Computed values

Formula; Space group; System; Method; Remark; Result
monoclinic ordered W0.5Mo0.5S1.5Te0.5; No. 8; 2D form, 1-layer-thick film; DFT-LDA; doubtful; ionisation energy 6.13 eV
orthorhombic CuLuO3(100) surface; No. 62; t_film = 6.1 Å; GGA-PBEsol; -; electron affinity 5.83 eV
CdI2-type hafnium(IV) telluride; -; iridium dopant on a hafnium site (Ir_{Hf}), 1 out of 9; PET-OMat-S (machine-learned potential); doubtful: it includes the strain energy of another functional's geometry; ΔE_sub 2.29 eV
tetragonal Al2Pd9V; No. 123; -; GGA-PBEsol; -; D(E) averaged from about 0.4 eV below to about 0.4 eV above EF 0.666 states/eV per atom
trigonal Nb3TiC2As2; No. 156; -; optB88-vdW; doubtful: it includes the strain energy of another functional's geometry; formation energy per atom -0.78 eV per atom
tetragonal MnV2Ti2(110) surface; No. 139; t_film = 8.5 Å; HSE; -; D(E) averaged from about 0.2 eV below to about 0.2 eV above EF 0.831 states/eV per atom
tetragonal In2AgSc3; No. 123; -; GGA-PBEsol; -; bulk modulus B 79 GPa
hexagonal Ga3Nb3Ti7Sb3; No. 189; neutral gallium antisite on the antimony site (Ga_{Sb}), 32-atom supercell, referenced to the pure elements; PET-MAD-S 1.6 (machine-learned potential); -; formation energy 0.05 eV
cubic Zn2V3N; No. 213; neutral oxygen interstitial (O_{i}), 24-atom supercell, referenced to the pure elements; LAK; doubtful: it includes the strain energy of another functional's geometry; formation energy 0.05 eV
monoclinic Zn8Cu4Ag; No. 12; gold dopant on a zinc site (Au_{Zn}) (12-fold site), 1 out of 16; r2SCAN+SOC; -; D(E) averaged from about 0.4 eV below to about 0.4 eV above EF 0.231 states/eV per atom
triclinic Sn4Si4C5Ge3; No. 1; neutral silicon antisite on the carbon site (Si_{C}) (site 3 of 5), 32-atom simulation cell; GGA-PBEsol; -; "mean outward relaxation of the nearest neighbours around the defect 0.022 Å; max. displacement of host atoms 0.614 Å"
ZnSnTe2; -; 2D form; HISS; -; "calculated largest gap near EF 1.885 eV; calculated energy of the lowest unoccupied state relative to the highest occupied state 1.885 eV"
tetragonal V2Sc2Ge2N; No. 139; -; GGA-PBEsol; -; D(E) averaged from about 0.4 eV below to about 0.4 eV above EF 0.762 states/eV per atom
orthorhombic V3TiO8; No. 71; -; GGA-PBEsol; -; "D(E) averaged from about 0.4 eV below to about 0.4 eV above EF 0.497 states/eV per atom; spin polarization P close to the Fermi level 76.03 %; maximum spin magnetic moment on a single atom 0.995 μB; excess enthalpy over a mechanical mixture of P42/mnm VO2 and P42/mnm TiO2 17.99 meV/atom"
tetragonal Zn3Ni2Nb; No. 123; -; PET-OMat-S (machine-learned potential); -; formation energy per atom -0.17 eV per atom
NbWTe4; Cm; sheet, 2 layers; rev-vdW-DF2; -; D(E) averaged from about 0.2 eV below to about 0.2 eV above EF 0.591 states/eV per atom